First-principles data

the reaction hfac* → CHC(CF3)O* + CF3CO* on Ir(211), hfac: hexafluoroacetylacetonate by rev-vdW-DF2 (remark: not checked against measurements) → ΔE_rxn (species adsorbed separately) -0.48 eV
methylated a-SiO₂ (SiOCH model) with 2.8 Si-CH₃ and 1.4 OH per nm², reaction O-H* + SiHCl3 → O-SiCl3* + H2, 1.45 nm² surface unit cell by ωB97M-V//r²SCAN+rVV10 (remark: not checked against measurements; one patch of a glass that a learned potential made; the slab may have a lower form) → reaction energy from the separated reactants to the adsorbed products -1.39 eV, reaction energy including product desorption, relative to the separated reactants -1.30 eV, gaseous product desorption energy 0.09 eV
CH₃Br* → CH₃* + Br* on the Si-terminated tetragonal WSi₂(112) surface by rev-vdW-DF2 (remark: not checked against measurements) → ΔE_rxn (species adsorbed separately) -2.37 eV
loss of the CH₂C(CH)CH₂ ligand from Ru(CH₂C(CH)CH₂)* to give Ru* + CH₂C(CH)CH₂* on the Al termination of RuAl(100) by rev-vdW-DF2 (remark: this method puts whole depositions too far uphill) → ΔE_rxn (species adsorbed separately) 0.09 eV
Si₃₂P₄O₇₄ supercell representing PSG with Si/P = 8, reaction P-O + H2 → P-H + H-O of one molecule with one P-O bond, one bond chosen as representative, 1.59 Å long, coordination 4 O at the attacked P and 2 P at the leaving O, angle at that O 133° by rev-vdW-DF2 on r²SCAN+rVV10 geometries (remark: the same calculation in r2SCAN+rVV10 missed its lab check on reaction energies; the glass is a bond-switching model) → ΔEr with respect to the isolated gas molecule and the empty glass host (exothermic if < 0) 0.62 eV
reaction NiCp(NO)* → Ni(Cp)* + NO* on Ni/Si-terminated NiSi(010) (axes b < a < c) by r²SCAN+rVV10//rev-vdW-DF2 (remark: this method puts whole depositions too far uphill) → ΔE_rxn (species adsorbed separately) -0.90 eV
the reaction CH3CH2C(O)CHCCHC* + O* → CH3CHC(O)CHCCHC* + OH* on Ru(0001) by rev-vdW-DF2 (remark: not checked against measurements) → ΔE_rxn (species adsorbed separately) 0.46 eV
hydrogenated amorphous silicon carbonitride (SiCN:H) with 21% H (modelled as Si46N32C26H28), reaction Si-C + H2O → Si-OH + H-C of one molecule with one Si-C bond, lowest found in a search over such bonds by r²SCAN+rVV10 (remark: this method missed its lab check on reaction energies; the glass is a bond-switching model; this glass's gap and easiest reactions may be those of defects) → ΔEr with respect to the isolated gas molecule and the empty glass host (exothermic if < 0) -1.85 eV